bond-breaking step CH3CH2I* → C2H5* + iodine adatom on iridium (111) with a preadsorbed CO density of 7.8 nm⁻², supercell area of 1.03 nm²
functional: optB88-vdW//rev-vdW-DF2
remark: the same calculation in rev-vdW-DF2 missed its lab check on clean surfaces' barriers; the layer rearranges into a higher form than its reference, and a lower one may exist; the barrier may be too high, as the path starts above the reactants' lowest state; further bonds break past the saddle
forward barrier Ea,fwd, referenced to the adsorbed reactant: 0.87 eV
activation energy of the reverse reaction from the separately adsorbed products: 1.52 eV

the reaction HCN* → CH* + N* on Al-terminated D023-ZrAl3(110)
functional: rev-vdW-DF2
remark: this method missed its lab check
forward barrier Ea,fwd, referenced to the adsorbed reactant: 0.58 eV
ETS − E(gas-phase reactant): -1.29 eV

Ru(CH2CHCHCH2)(CO)3(ads) → Ru(CH2CHCHCH2)(CO)2(ads) + CO(ads) on O-covered Ru(0001), initial O coverage 10.1 atoms nm⁻², supercell area of 1.59 nm²
functional: RPBE//rev-vdW-DF2
remark: a ligand is bound by another atom than usual; the barrier may be too high, as the path starts above the reactants' lowest state; the saddle has no imaginary mode on a rigid slab; the reactant is unbound in this method, so this means little
forward barrier Ea,fwd, referenced to the adsorbed reactant: 0.18 eV

decomposition of adsorbed CH2CH to adsorbed CH2 and adsorbed CH on Hf/N-terminated HfN(100)
functional: RPBE//rev-vdW-DF2
forward barrier Ea,fwd, referenced to the adsorbed reactant: 2.11 eV